Crystal & Space group & Case & experiment & Method & Result \\
\hline
VSi2 & Ccce & (001) surface & VSi2 (P6222): work function 3.2 eV (298 K) & r²SCAN & work function 4.15 eV \\
LiYMgWN4 & Pc & - & - & PBEsol, for one domain at 0 K & size of the longitudinal piezoelectric coefficient d along c 54.8 pC/N \\